{"compound": "Y3Rh2Ge2", "space_group": "Pbcm", "method": "r²SCAN", "average volume per atom [Å³/atom]": 20.6}
{"compound": "WRh2Zn", "space_group": "P4/mmm", "method": "r²SCAN", "bulk modulus [GPa]": 241}
{"compound": "Ca2I3Cl", "space_group": "C2/m", "method": "r2SCAN shifted to the HSE06 gap + spin-orbit coupling", "zero-frequency electronic refractive index": 1.86, "clamped-ion dielectric permittivity ε(∞)": 3.44, "n(589 nm)": 1.90, "birefringence in the long-wavelength limit": 0.019, "birefringence Δn at 589 nm": 0.022, "Abbe coefficient": 26}
{"compound": "ordered W₀.₁₈₇₅Mo₀.₈₁₂₅", "space_group": "Amm2", "method": "r²SCAN", "mean net atomic charge of W from Bader analysis [e]": -0.17, "mean net atomic charge of Mo from Bader analysis [e]": 0.04}
{"compound": "RbK2MgCl5", "space_group": "Immm", "method": "HSE", "calculated band-gap energy [eV]": 6.11}
{"compound": "bismuth(III) fluoride (BiF₃)", "space_group": "Cmcm", "method": "r²SCAN", "effective hole mass along the crystallographic c axis [m_0]": 2.1, "effective hole mass parallel to a [m_0]": 4.4, "hole effective mass along the b axis [m_0]": 5.7}
{"compound": "InAu₈", "space_group": "I4/mmm", "method": "r²SCAN", "Au 5d projected DOS at the Fermi level (states/eV per Au atom)": 0.090, "In 5s projected DOS at the Fermi level (states/eV per In atom)": 0.12, "In 5p projected DOS at the Fermi level (states/eV per In atom)": 0.45}
{"compound": "Co₂CaTlBr₈", "space_group": "P1̄", "method": "r2SCAN+U+rVV10", "formation energy from the elements [eV per atom]": -0.98}